DFT results

| Compound | Symmetry | System | Theory | Remark | Result |
|---|---|---|---|---|---|
| amorphous In-Ga-Zn-O (In:Ga:Zn = 1:3:2) | - | In atom (bonded to 5 O at 2.07 to 2.23 Å), quenched structure 7, no defects | HSE06 on r2SCAN geometries | such values missed their lab check, which had only other elements; a learned potential made the glass | ¹¹⁵In quadrupolar coupling constant C_Q -237 MHz |
| a-Ga2O3 | - | O atom (bonded to 3 Ga at 1.92 to 2.03 Å), quenched structure 2, no defects | r2SCAN with semicore states | such values missed their lab check; a learned potential made the glass | ¹⁷O quadrupole coupling constant (C_Q) 3.37 MHz |
| Pt | Fm-3m | - | PBEsol | not checked against measurements | bulk ballistic conductance per unit area along [111] at room temperature 2.11 ×10¹⁵ S/m² |
| lone indium atom on a free-standing one-layer h-BN membrane with a 21.8° pentagon/heptagon tilt grain boundary of the B-B bonded type | - | at the site where it settles coming from above | r2SCAN+rVV10 | - | QTAIM charge of In 0.41 e; Hirshfeld atomic spin moment, In 0.39 Bohr magnetons; N↑ − N↓ 1 Bohr magnetons; closest In–B distance 2.64 Å |
| Σ9 (221)[1-10] symmetric tilt grain boundary in fluorite NiSi2 | - | - | PBEsol | not checked against measurements | work of separation 1.84 J/m2 |
| gas-phase unimolecular decomposition of the RuBr(CO)4 cation to the RuBr(CO)3 cation and neutral CO | - | - | ωB97M-V//ωB97X-D3(BJ) | not checked against measurements | dissociation energy (T = 0 K) 1.44 eV |
| amorphous Ga-Zn-O with Ga:Zn = 2:1 | - | Ga atom (bonded to 4 O at 1.80 to 1.91 Å), quenched structure 2, no defects | r2SCAN with semicore states | such values missed their lab check; a learned potential made the glass | C_Q (e²qQ/h) of ⁷¹Ga -16.7 MHz |
| gas-phase reaction Mo(NMe2)4 + HF → MoF(NMe2)3 + HNMe2 | - | - | CCSD(T)//PBE0-D3(BJ) | not checked against measurements | enthalpy of reaction at 298 K -35.0 kJ/mol |